DFT results

At the r2SCAN+rVV10 level, the band of the bend of SiH bonded to three Si (2 modes per cell) at the reacting site after the step Si2H6(g) → Si2H5* + H* (at the two atoms of one dimer (bare Si and bare Si)) on otherwise H-covered Si(001)-2×1 (2.4 nm² cell) (remark: the product may have lower forms) shows an ω$_{harm}$ (intensity-weighted mean) of 623 1/cm and an ω$_{harm}$ (D in place of H) of 465 1/cm.
At the rev-vdW-DF2 level, the band of the symmetric Si-F stretch of F bonded to Si (one mode per cell) on amorphous SiO$_{2}$ with 4.1 × 10¹⁴ F atoms/cm² (1.5 nm² cell) (remark: such values missed their lab check in r2SCAN+rVV10; one small patch, and a learned potential made the glass) shows a ν̃_harm of 874 1/cm.